DFT results

With MACE-MPA-0 (machine-learned potential), we obtain for C replacing N (next to 3 Ta and 3 Ti) in Al2TaTi3N2 in P3m1, No. 156 (1 in 8) a substitution energy of 1.16 eV.
Calculations on P replacing Se in CaCs2Se2 in C2/c, No. 15 (1 in 12) with DFT (PBEsol) yield a net spin moment of the cell of 1 μB.
With r²SCAN+rVV10, we obtain for Sn2Ni3Sb in Cmcm, No. 63 a volume of 16.8 Å³/atom.
Calculations on H replacing O (site 7 of 8) in ZrSrP2O8 in P-1, No. 2 (1 in 32) with LC-ωPBE (remark: doubtful) yield a calculated widest gap near the Fermi level of 7.581 eV.
With WC, we obtain for a neutral vacancy on the In sublattice (next to 1 P and 3 Sb) in Al4In2PSb5 in P1, No. 1 (24-atom cell) a calculated gap between filled and empty levels of 0.000 eV.
With MVS, we obtain for GaAl2Mn in P4_2/mnm, No. 136 a net magnetic moment of 0.25 μB/atom.
Calculations on CoRuCu16 in C2/m with HSE06 hybrid DFT yield a calculated band gap of 0.00 eV.
With r²SCAN+SOC, we obtain for the (10-10) surface plane of Al5Ag in P-3m1, No. 164 (7.4 Å film) (remark: doubtful) a density of states within about 0.2 eV of the Fermi level of 0.340 states/eV per atom.
With SevenNet-l3i5 (machine-learned potential), we obtain for Mg3PdIn in C2/m a formation energy of -0.33 eV/atom.
Calculations on Cu substituting for Ag (3-fold site) in Ag4TeO4S in P213 (1 in 16) with r²SCAN+D3(BJ) yield a calculated widest gap near the Fermi level of 0.799 eV and a calculated gap between filled and empty levels of 0.799 eV.
Calculations on a 2D sheet of ordered W0.4Mo0.6S1.8Se0.2 in Cm, No. 8 (1 layer) with DFT-LDA (remark: doubtful) yield an electron affinity of 4.25 eV.
Calculations on the (10-10) surface plane of Sn2CaTe3 in P-3m1, No. 164 (3.9 Å film) with HSE06 hybrid DFT yield an ionization energy of 4.96 eV.
With GLLB-SC, we obtain for MgCa3C6 in Pm, No. 6 a mean electron effective mass of 0.90 m_e.
With r2SCAN meta-GGA, we obtain for the (010) surface plane of AlBiTe3 in P2_1/m, No. 11 (8.3 Å film) an ionization energy of 5.35 eV.
With MACE-MPA-0+D3(BJ) (machine-learned potential), we obtain for the (11-20) surface of Cs5CuSb2 in R-3m (9.5 Å film) a surface energy of 0.33 J/m2.
With HSEsol, we obtain for Pd replacing Rh (next to 8 Rh and 4 Ru) in Rh5Ru4 in I4/mmm, No. 139 (1 in 15) a density of states within about 0.4 eV of the Fermi level of 0.678 states/eV per atom.